At the r2SCAN meta-GGA level, Ti₄N₅ in I4/m shows a ρph(300 K) along the most conductive axis of 63.69 uOhm cm. According to DFT (PBEsol), Zr2SbO2 in I4/mmm has a ρph(300 K) along the most conductive axis of 28.23 uOhm cm, a maximum-to-minimum directional resistivity ratio of 3.20, a phonon-limited electrical resistivity at 77 K from the Ziman formula of 3.97 uOhm cm, a phonon-limited temperature coefficient of resistivity α (300 K) of 0.420 % per K, a Drude relaxation time at 300 K of 16.6 fs and a plasma frequency (PBEsol) of 2.84 eV. According to r2SCAN meta-GGA, Nd₂Ta₃Si₄ in P2₁/c has a ρph(300 K) along the most conductive axis of 57.67 uOhm cm. At the r2SCAN meta-GGA level, V₃GaC in Cmcm shows a ρph(300 K) along the most conductive axis of 59.23 uOhm cm. According to r2SCAN meta-GGA, BaSi in Cmcm (spin-orbit: if heavy) has a ρph(300 K) along the most conductive axis of 34.29 uOhm cm, a maximum-to-minimum directional resistivity ratio of 4.91, a phonon contribution to the resistivity at 77 K from Ziman's formula with the r2SCAN functional and any spin-orbit coupling (SOC) correction of 11.21 uOhm cm, a temperature coefficient of the phonon-limited resistivity at 300 K (r2SCAN, with any spin-orbit correction) of 0.363 % per K, a Drude relaxation time at 300 K (r2SCAN, with any spin-orbit correction) of 24.0 fs and a plasma frequency ωp (r²SCAN, with any spin-orbit correction) of 1.71 eV. According to r2SCAN meta-GGA, Nb₂InC MAX phase has a ρph(300 K) along the most conductive axis of 19.94 uOhm cm. According to r2SCAN meta-GGA, ordered Hf₀.₅Ti₁.₅N in Amm2 has a ρph(300 K) along the most conductive axis of 15.31 uOhm cm. According to r2SCAN meta-GGA, Nb₃GaSi in Cmmm has a ρph(300 K) along the most conductive axis of 32.12 uOhm cm. At the DFT (PBEsol) level, DyAlGe in Cmcm shows a ρph(300 K) along the most conductive axis of 15.79 uOhm cm, a maximum-to-minimum directional resistivity ratio of 1.81, a phonon-limited electrical resistivity at 77 K from the Ziman formula of 3.00 uOhm cm, a phonon-limited temperature coefficient of resistivity α (300 K) of 0.364 % per K, a Drude relaxation time at 300 K of 15.1 fs and a plasma frequency (PBEsol) of 4.07 eV. According to r2SCAN meta-GGA, Y₂ZnN in Cmcm has a ρph(300 K) along the most conductive axis of 25.67 uOhm cm. According to DFT (PBEsol), AgBr₂ in C2/m has a ρph(300 K) along the most conductive axis of 40.34 uOhm cm, a maximum-to-minimum directional resistivity ratio of 178.77, a phonon-limited electrical resistivity at 77 K from the Ziman formula of 17.13 uOhm cm, a phonon-limited temperature coefficient of resistivity α (300 K) of 0.343 % per K, a Drude relaxation time at 300 K of 5.2 fs and a plasma frequency (PBEsol) of 3.43 eV. At the DFT (PBEsol) level, FePd2Pt5 in P4/mmm shows a ρph(300 K) along the most conductive axis of 11.43 uOhm cm, an average transport spin polarization P (phonon scattering only) of 43 %, an absolute value of the average spin polarisation of the phonon-limited current of 43 % and a largest phonon-limited transport spin polarisation along any direction of 44 %. At the DFT (PBEsol) level, Sc₃SnB in Pm3̄m shows a ρph(300 K) along the most conductive axis of 57.57 uOhm cm, a maximum-to-minimum directional resistivity ratio of 1.00, a phonon-limited electrical resistivity at 77 K from the Ziman formula of 6.57 uOhm cm, a phonon-limited temperature coefficient of resistivity α (300 K) of 0.412 % per K, a Drude relaxation time at 300 K of 31.7 fs and a plasma frequency (PBEsol) of 1.64 eV. According to DFT (PBEsol), TmCo2Ge2 in I4/mmm has a ρph(300 K) along the most conductive axis of 11.42 uOhm cm, a maximum-to-minimum directional resistivity ratio of 2.08, a phonon-limited electrical resistivity at 77 K from the Ziman formula of 2.79 uOhm cm, a phonon-limited temperature coefficient of resistivity α (300 K) of 0.364 % per K, a Drude relaxation time at 300 K of 18.4 fs and a plasma frequency (PBEsol) of 3.90 eV. At the DFT (PBEsol) level, Co7ZnN2 in Fm-3m shows a ρph(300 K) along the most conductive axis of 36.68 uOhm cm, an average transport spin polarization P (phonon scattering only) of 28 %, an absolute value of the average spin polarisation of the phonon-limited current of 28 % and a largest phonon-limited transport spin polarisation along any direction of 28 %. According to DFT (PBEsol), Cu₃BS₄ in I4̄2m has a ρph(300 K) along the most conductive axis of 24.25 uOhm cm, a maximum-to-minimum directional resistivity ratio of 1.39, a phonon-limited electrical resistivity at 77 K from the Ziman formula of 4.08 uOhm cm, a phonon-limited temperature coefficient of resistivity α (300 K) of 0.399 % per K, a Drude relaxation time at 300 K of 17.4 fs and a plasma frequency (PBEsol) of 3.07 eV. According to DFT (PBEsol), Sc₃PbS in Cmcm has a ρph(300 K) along the most conductive axis of 37.53 uOhm cm, a maximum-to-minimum directional resistivity ratio of 3.23, a phonon-limited electrical resistivity at 77 K from the Ziman formula of 12.16 uOhm cm, a phonon-limited temperature coefficient of resistivity α (300 K) of 0.358 % per K, a Drude relaxation time at 300 K of 9.4 fs and a plasma frequency (PBEsol) of 2.78 eV. According to DFT (PBEsol), Sc₄Ir₇Ge₆ in Im3̄m has a ρph(300 K) along the most conductive axis of 53.20 uOhm cm, a maximum-to-minimum directional resistivity ratio of 1.00, a phonon-limited electrical resistivity at 77 K from the Ziman formula of 8.07 uOhm cm, a phonon-limited temperature coefficient of resistivity α (300 K) of 0.363 % per K, a Drude relaxation time at 300 K of 13.4 fs and a plasma frequency (PBEsol) of 2.62 eV. According to r2SCAN meta-GGA, Hf₂O in Pnnm has a ρph(300 K) along the most conductive axis of 20.70 uOhm cm. At the r2SCAN meta-GGA level, BaMg₃Zn₂ in P6/mmm (spin-orbit: if heavy) shows a ρph(300 K) along the most conductive axis of 15.77 uOhm cm, a maximum-to-minimum directional resistivity ratio of 1.81, a phonon contribution to the resistivity at 77 K from Ziman's formula with the r2SCAN functional and any spin-orbit coupling (SOC) correction of 4.34 uOhm cm, a temperature coefficient of the phonon-limited resistivity at 300 K (r2SCAN, with any spin-orbit correction) of 0.351 % per K, a Drude relaxation time at 300 K (r2SCAN, with any spin-orbit correction) of 8.1 fs and a plasma frequency ωp (r²SCAN, with any spin-orbit correction) of 5.19 eV. According to r2SCAN meta-GGA, Sc₃Mg₄Al in Immm has a ρph(300 K) along the most conductive axis of 23.97 uOhm cm. According to r2SCAN meta-GGA, cubic Ti₂C has a ρph(300 K) along the most conductive axis of 27.22 uOhm cm. According to DFT (PBEsol), BaPtAs in P2₁3 has a ρph(300 K) along the most conductive axis of 148.29 uOhm cm, a maximum-to-minimum directional resistivity ratio of 1.00, a phonon-limited electrical resistivity at 77 K from the Ziman formula of 29.55 uOhm cm, a phonon-limited temperature coefficient of resistivity α (300 K) of 0.348 % per K, a Drude relaxation time at 300 K of 14.3 fs and a plasma frequency (PBEsol) of 1.52 eV. At the DFT (PBEsol) level, TbZrPt₆ in P4/mmm shows a ρph(300 K) along the most conductive axis of 10.64 uOhm cm, a maximum-to-minimum directional resistivity ratio of 1.02, a phonon-limited electrical resistivity at 77 K from the Ziman formula of 2.00 uOhm cm, a phonon-limited temperature coefficient of resistivity α (300 K) of 0.350 % per K, a Drude relaxation time at 300 K of 28.8 fs and a plasma frequency (PBEsol) of 3.99 eV.